Calculated properties

[r²SCAN] Nb4CoAs (#124): intensity reflection coefficient at 450 nm = 56 %, intensity reflection coefficient at 550 nm = 58 %, intensity reflection coefficient at 633 nm = 59 %, intensity reflection coefficient at 650 nm = 60 %
[r²SCAN] NdPdGa (Pnma): intensity reflection coefficient at 450 nm = 42 %, intensity reflection coefficient at 550 nm = 49 %, intensity reflection coefficient at 633 nm = 59 %, intensity reflection coefficient at 650 nm = 59 %
[r²SCAN] Nb3B2 (#127): intensity reflection coefficient at 450 nm = 53 %, intensity reflection coefficient at 550 nm = 54 %, intensity reflection coefficient at 633 nm = 55 %, intensity reflection coefficient at 650 nm = 55 %
[r²SCAN] SrAu2Si (Cmcm): intensity reflection coefficient at 450 nm = 44 %, intensity reflection coefficient at 550 nm = 42 %, intensity reflection coefficient at 633 nm = 47 %, intensity reflection coefficient at 650 nm = 48 %
[r²SCAN] Mg3InGa12 (#123): intensity reflection coefficient at 450 nm = 90 %, intensity reflection coefficient at 550 nm = 90 %, intensity reflection coefficient at 633 nm = 90 %, intensity reflection coefficient at 650 nm = 90 %
[r²SCAN] Sr2Rh4GaSb3 (#115): intensity reflection coefficient at 450 nm = 47 %, intensity reflection coefficient at 550 nm = 52 %, intensity reflection coefficient at 633 nm = 54 %, intensity reflection coefficient at 650 nm = 55 %
[r²SCAN] Ba2Pt4In3Ge (#115): intensity reflection coefficient at 450 nm = 45 %, intensity reflection coefficient at 550 nm = 61 %, intensity reflection coefficient at 633 nm = 65 %, intensity reflection coefficient at 650 nm = 65 %
[r2SCAN+rVV10] Ba4Se2BrCl (#10): intensity reflection coefficient at 450 nm = 4 %, intensity reflection coefficient at 550 nm = 1 %, intensity reflection coefficient at 633 nm = 19 %, intensity reflection coefficient at 650 nm = 31 %